- 2H-MoS2 (P63/mmc) with Nb on 3.12% of the Mo sites (5.8×10²⁰ cm⁻³), bulk layered crystal, periodic array of neutral dopants, at the undoped r2SCAN+rVV10 lattice, no spin-orbit coupling: LAK on r2SCAN+rVV10 geometries (remark: not checked against measurements) Fermi level below the valence band edge (undoped host with as many holes in jellium) 0.323 eV
- lithium-doped CdTe (F-43m) with a dopant concentration of 2.3×10²⁰ atoms/cm³ (1.56% of the cadmium replaced), ordered neutral dopants, r2SCAN+rVV10 lattice parameters of the pristine host, spin-orbit coupling neglected: LAK on r2SCAN geometries (remark: not checked against measurements) Fermi level below the valence band edge (undoped host with as many holes in rigid bands) 0.080 eV, density of states at the Fermi level (undoped host with as many holes in rigid bands) 4.3e+21 per eV per cm³
- 2H-MoTe2 (P63/mmc) with As on 1% of the Te sites (2.6×10²⁰ cm⁻³), bulk layered crystal, periodic array of neutral dopants, at the undoped r2SCAN+rVV10 lattice, no spin-orbit coupling: r2SCAN on r2SCAN+rVV10 geometries (remark: not checked against measurements; the sampled k-points may miss some valleys) Fermi level below the valence band edge (undoped host with as many holes in jellium) 0.096 eV
- Se-site-doped 2H-MoSe2 (P63/mmc) with an atomic ratio P/(Se + P) of 2.08% (6.7×10²⁰ cm⁻³), layered bulk, neutral dopants in a periodic supercell, undoped r2SCAN+rVV10 lattice parameters, without SOC: HSE06 on r2SCAN+rVV10 geometries (remark: not checked against measurements; the sampled k-points may miss some valleys) Fermi level below the valence band edge (undoped host with as many holes in jellium) 0.320 eV
- heavily mercury-doped InAs (F-43m, 1.1×10²¹ dopant atoms/cm³ on 6.25% of the indium sites), ordered neutral dopants, r2SCAN+rVV10 lattice parameters of the pristine host, spin-orbit coupling neglected: HSE06 on r2SCAN geometries (remark: not checked against measurements) Fermi level below the valence band edge (undoped host with as many holes in rigid bands) 0.295 eV, density of states at the Fermi level (undoped host with as many holes in rigid bands) 6e+21 per eV per cm³
- heavily calcium-doped InAs (F-43m, 1.1×10²¹ dopant atoms/cm³ on 6.25% of the indium sites), ordered neutral dopants, r2SCAN+rVV10 lattice parameters of the pristine host, spin-orbit coupling neglected: r2SCAN (remark: not checked against measurements) Fermi level below the valence band edge (undoped host with as many holes in jellium) 0.280 eV
- Si3Ge (P-4m2) with Ga on 1.56% of the Ge sites (1.9×10²⁰ cm⁻³), ordered alloy, periodic array of neutral dopants, at the undoped r2SCAN lattice, no spin-orbit coupling: LAK on r2SCAN geometries (remark: not checked against measurements) Fermi level below the valence band edge (undoped host with as many holes in rigid bands) 0.120 eV, density of states at the Fermi level (undoped host with as many holes in rigid bands) 2.6e+21 per eV per cm³
- 2H-MoTe2 (P63/mmc) with Sb on 2.08% of the Te sites (5.4×10²⁰ cm⁻³), bulk layered crystal, periodic array of neutral dopants, at the undoped r2SCAN+rVV10 lattice, no spin-orbit coupling: LAK on r2SCAN+rVV10 geometries (remark: not checked against measurements; the sampled k-points may miss some valleys) Fermi level below the valence band edge (undoped host with as many holes in jellium) 0.121 eV
- antimony-doped ZnTe (F-43m) with a dopant concentration of 2.8×10²⁰ atoms/cm³ (1.56% of the tellurium replaced), ordered neutral dopants, r2SCAN+rVV10 lattice parameters of the pristine host, spin-orbit coupling neglected: r2SCAN (remark: not checked against measurements) Fermi level below the valence band edge (undoped host with as many holes in jellium) 0.102 eV
- magnesium-doped AlAs (F-43m) with a dopant concentration of 6.8×10²⁰ atoms/cm³ (3.12% of the aluminum replaced), periodic neutral impurities, r2SCAN lattice of the undoped host, spin-orbit coupling neglected: HSE06 on r2SCAN geometries (remark: not checked against measurements) Fermi level below the valence band edge 0.135 eV, Fermi level below the conduction band edge 2.175 eV
- γ-InSe (R3m) with Cd on 6.25% of the In sites (1.1×10²¹ cm⁻³), bulk layered crystal, periodic array of neutral dopants, site beside 3 Se and 1 In (in its layer's lower half, along z), at the undoped r2SCAN+rVV10 lattice, site symmetry 3m, no spin-orbit coupling: TASK on r2SCAN+rVV10 geometries (remark: not checked against measurements; another form is close in energy, and other methods may prefer it) Fermi level below the valence band edge 0.357 eV, Fermi level below the conduction band edge 1.750 eV
- GaSb (F-43m) with Si on 3.12% of the Sb sites (5.5×10²⁰ cm⁻³), periodic array of neutral dopants, at the undoped r2SCAN+rVV10 lattice, no spin-orbit coupling: r2SCAN (remark: not checked against measurements) Fermi level below the valence band edge (undoped host with as many holes in jellium) 0.253 eV
- heavily cadmium-doped InAlP2 (P-4m2) with 12.5% indium-site substitution (1.4×10²¹ cm⁻³), non-SOC calculation, ordered alloy host at its undoped r2SCAN lattice constants, periodic neutral impurity array: HSE06 on r2SCAN geometries (remark: not checked against measurements) Fermi level below the valence band edge (undoped host with as many holes in jellium) 0.317 eV
- heavily zinc-doped GaAlAs2 (P-4m2) with 12.5% gallium-site substitution (1.4×10²¹ cm⁻³), non-SOC calculation, ordered alloy host at its undoped r2SCAN lattice constants, periodic neutral impurity array: r2SCAN (remark: not checked against measurements) Fermi level below the valence band edge (undoped host with as many holes in rigid bands) 0.287 eV, density of states at the Fermi level (undoped host with as many holes in rigid bands) 7.6e+21 per eV per cm³
- γ-InSe (R3m) with 2 at.% of the Se sublattice occupied by P (3.4×10^20 cm^-3), bulk layered crystal, periodic neutral dopants, site beside 3 In (lower half of its layer, along z), undoped r2SCAN+rVV10 lattice, site symmetry 3m, no SOC: TASK on r2SCAN+rVV10 geometries (remark: not checked against measurements; another form is close in energy, and other methods may prefer it) Fermi level below the valence band edge (undoped host with as many holes in jellium) 0.248 eV
- Fd-3m germanium host with zinc impurities at 3.12% occupancy of the Ge site (1.4×10²¹ cm⁻³), neutral dopants in a periodic supercell, undoped r2SCAN lattice parameters, without SOC, CBM taken at L: r2SCAN (remark: not checked against measurements) Fermi level below the valence band edge (undoped host with as many holes in jellium) 0.723 eV
- heavily silicon-doped BAs (F-43m, 1.1×10²¹ dopant atoms/cm³ on 3.12% of the arsenic sites), periodic neutral impurities, r2SCAN lattice of the undoped host, spin-orbit coupling neglected: LAK on r2SCAN geometries (remark: not checked against measurements) Fermi level below the valence band edge 0.373 eV, Fermi level below the conduction band edge 2.035 eV
- heavily silicon-doped BP (F-43m, 2.7×10²¹ dopant atoms/cm³ on 6.25% of the phosphorus sites), periodic neutral impurities, r2SCAN lattice of the undoped host, spin-orbit coupling neglected: HSE06 on r2SCAN geometries (remark: not checked against measurements) Fermi level below the valence band edge (undoped host with as many holes in rigid bands) 0.554 eV, density of states at the Fermi level (undoped host with as many holes in rigid bands) 7.7e+21 per eV per cm³
- carbon-doped BP (F-43m) with a dopant concentration of 6.7×10²⁰ atoms/cm³ (1.56% of the phosphorus replaced), periodic neutral impurities, r2SCAN lattice of the undoped host, spin-orbit coupling neglected: LAK on r2SCAN geometries (remark: not checked against measurements) Fermi level below the valence band edge 0.228 eV, Fermi level below the conduction band edge 1.980 eV
- beryllium-doped silicon (Fd-3m) with a substitutional dopant concentration of 3.9×10²⁰ cm⁻³ (0.781 at.%), periodic neutral impurities, r2SCAN lattice of the undoped host, spin-orbit coupling neglected: TASK on r2SCAN geometries (remark: not checked against measurements) Fermi level below the valence band edge (undoped host with as many holes in rigid bands) 0.290 eV, density of states at the Fermi level (undoped host with as many holes in rigid bands) 4.2e+21 per eV per cm³
- heavily beryllium-doped BP (F-43m, 1.3×10²¹ dopant atoms/cm³ on 3.12% of the boron sites), periodic neutral impurities, r2SCAN lattice of the undoped host, spin-orbit coupling neglected: r2SCAN (remark: not checked against measurements) Fermi level below the valence band edge (undoped host with as many holes in rigid bands) 0.357 eV, density of states at the Fermi level (undoped host with as many holes in rigid bands) 5.9e+21 per eV per cm³
- Cd-doped InAlP2 (P-4m2, 6.25% of In sites substituted, 6.8×10²⁰ cm⁻³), non-SOC calculation, ordered alloy host at its undoped r2SCAN lattice constants, periodic neutral impurity array: TASK on r2SCAN geometries (remark: not checked against measurements) Fermi level below the valence band edge 0.201 eV, Fermi level below the conduction band edge 2.741 eV
- BAs (F-43m) with Si on 1.56% of the As sites (5.7×10²⁰ cm⁻³), periodic array of neutral dopants, at the undoped r2SCAN lattice, no spin-orbit coupling: TASK on r2SCAN geometries (remark: not checked against measurements) Fermi level below the valence band edge (undoped host with as many holes in rigid bands) 0.285 eV, density of states at the Fermi level (undoped host with as many holes in rigid bands) 3.1e+21 per eV per cm³
- beryllium-doped BP (F-43m) with a dopant concentration of 6.7×10²⁰ atoms/cm³ (1.56% of the boron replaced), periodic neutral impurities, r2SCAN lattice of the undoped host, spin-orbit coupling neglected: LAK on r2SCAN geometries (remark: not checked against measurements) Fermi level below the valence band edge 0.221 eV, Fermi level below the conduction band edge 1.920 eV
- phosphorus-doped CdTe (F-43m) with a dopant concentration of 4.5×10²⁰ atoms/cm³ (3.12% of the tellurium replaced), ordered neutral dopants, r2SCAN+rVV10 lattice parameters of the pristine host, spin-orbit coupling neglected: r2SCAN (remark: not checked against measurements) Fermi level below the valence band edge (undoped host with as many holes in jellium) 0.126 eV
- heavily thallium-doped Si3Ge (P-4m2) with 4.17% silicon-site substitution (1.5×10²¹ cm⁻³), ordered alloy host, neutral periodic dopants, site surrounded by 2 Si and 2 Ge, undoped r2SCAN lattice kept, Wyckoff site symmetry mm2, no SOC: TASK on r2SCAN geometries (remark: not checked against measurements; another form is close in energy, and other methods may prefer it) Fermi level below the valence band edge (undoped host with as many holes in jellium) 0.478 eV
- InAlP2 (P-4m2) with Zn on 3.12% of the In sites (3.4×10²⁰ cm⁻³), ordered alloy, periodic array of neutral dopants, at the undoped r2SCAN lattice, no spin-orbit coupling: LAK on r2SCAN geometries (remark: not checked against measurements) Fermi level below the valence band edge (undoped host with as many holes in jellium) 0.141 eV
- AlAs (F-43m) with Cd on 6.25% of the Al sites (1.4×10²¹ cm⁻³), periodic array of neutral dopants, at the undoped r2SCAN lattice, no spin-orbit coupling: HSE06 on r2SCAN geometries (remark: not checked against measurements) Fermi level below the valence band edge 0.192 eV, Fermi level below the conduction band edge 2.162 eV
- heavily carbon-doped BAs (F-43m, 1.1×10²¹ dopant atoms/cm³ on 3.12% of the arsenic sites), periodic neutral impurities, r2SCAN lattice of the undoped host, spin-orbit coupling neglected: LAK on r2SCAN geometries (remark: not checked against measurements) Fermi level below the valence band edge (undoped host with as many holes in jellium) 0.385 eV
- Si (Fd-3m) with Be on 1.56% of the Si sites (7.7×10²⁰ cm⁻³), periodic array of neutral dopants, at the undoped r2SCAN lattice, no spin-orbit coupling: TASK on r2SCAN geometries (remark: not checked against measurements) Fermi level below the valence band edge (undoped host with as many holes in jellium) 0.444 eV
- heavily magnesium-doped GaAlAs2 (P-4m2) with 12.5% gallium-site substitution (1.4×10²¹ cm⁻³), non-SOC calculation, ordered alloy host at its undoped r2SCAN lattice constants, periodic neutral impurity array: HSE06 on r2SCAN geometries (remark: not checked against measurements) Fermi level below the valence band edge (undoped host with as many holes in rigid bands) 0.292 eV, density of states at the Fermi level (undoped host with as many holes in rigid bands) 7.4e+21 per eV per cm³